DFT results

formula  space group  case  functional  remark  result
rhodium monosilicide  P213  isolated 0.81 nm thick (111) slab, 12 atomic layers, unlike faces with the top one Rh-terminated and cut 0.81 Å above the next Si layer  PBEsol on rescaled r2SCAN geometries  this method missed its lab check on elements' work functions  work function Φ averaged over both faces 4.90 eV
pair of neutral Si and Mo atoms in vacuum  -  lowest electronic state found, relative to the separate atoms  scalar-relativistic ωB97M-V  not checked against measurements  pair potential V(r) at r = 1.1 Å 66.42 eV; pair potential V(r) at r = 1.2 Å 42.04 eV; pair potential V(r) at r = 1.3 Å 26.14 eV; pair potential V(r) at r = 1.4 Å 15.86 eV; pair potential V(r) at r = 1.5 Å 9.163 eV; pair potential V(r) at r = 1.6 Å 4.778 eV
fragmentation pathway [C3H6]⁺ → CH3CHCH + [H]⁺ (gas phase)  -  parent molecule: propene  ωB97M-V//ωB97X-D3(BJ)  not checked against measurements  ΔE_diss(0 K) 8.75 eV
AlSb  F-43m  C on Sb's site, charge -1, no free-carrier scattering, 1e20 defects/cm³  r2SCAN + T-matrix and Boltzmann transport  this method missed its lab check on dopants that give free carriers; the defect's scattering is probably a little low  avg. phonon-defect relaxation rate 1/τ_def (f = 0.5 THz) 0.075 ns⁻¹; avg. phonon-defect relaxation rate 1/τ_def (f = 1 THz) 1.5 ns⁻¹; avg. phonon-defect relaxation rate 1/τ_def (f = 1.5 THz) 13 ns⁻¹; avg. phonon-defect relaxation rate 1/τ_def (f = 2 THz) 52 ns⁻¹; avg. phonon-defect relaxation rate 1/τ_def (f = 3 THz) 150 ns⁻¹
the gas-phase dissociative electron attachment e⁻ + AuO → Au + O⁻  -  -  ωB97M-V//ωB97X-D3(BJ)  not checked against measurements; includes a large, rough spin-orbit shift  thermodynamic energy threshold E_thr at 0 K 0.69 eV
bare (0001) surface of α-Al2O3  -  ordered monolayer of the thiol C12H26S (R-SH → RS* + H*, R = dodecyl, H* on a surface anion), 2.56 molecules per nm², 1 per cell  rev-vdW-DF2  not checked against measurements  monolayer formation energy per molecule from the uncoated substrate and the vapor (negative values favorable) -2.35 eV; areal reaction energy ΔE/A (uncoated surface and gas as reference, ΔE < 0 favorable) -6.0 eV/nm²
wet-etch step in which HF in water breaks the Ga-As bond of the GaAs cluster model Ga(OH)2(H2O)-AsH2  -  3 further explicit waters, etchant at 1 mol/L, a path on which the metal first binds the new group  ωB97M-V/C-PCM//B3LYP-D4  this method missed its lab check; includes the metal's uptake of water; the metal may hold too few waters  Gibbs free energy of the reactant complex relative to the separated reactants at 25 °C -6.6 kJ mol⁻¹; first transition-state free energy referenced to the reactants at infinite separation (gallium–fluorine bond formation, 25 °C) 19.0 kJ mol⁻¹; relative Gibbs energy of intermediate 1 (bond intact, new group other than H2O on the metal center, 25 °C, separated reactants = 0) -38.5 kJ mol⁻¹; Gibbs energy ΔG of transition state 2 (transfer of hydrogen) relative to the infinitely separated reactants at 25 °C 55.0 kJ mol⁻¹; free energy of intermediate 2, with the bond unbroken and a new non-aqua ligand on the metal centre, relative to the isolated reactants at 25 °C 2.3 kJ mol⁻¹; Gibbs free energy change from the isolated reactants to transition state 3 (gallium–arsenic bond scission) at 25 °C 0.7 kJ mol⁻¹
Sc at the [1-10]-tilt Σ11 (113) symmetric grain boundary in fcc Rh  -  substituting for Rh, 8.35 solute atoms per nm²  r²SCAN  -  nearest-neighbor Sc-Sc distance (shortest) 2.69 angstrom; shortest Sc-Rh contact 2.76 angstrom; Bader charge of the Sc solute 1.50 e; additional expansion perpendicular to the boundary plane vs. the clean boundary 0.22 angstrom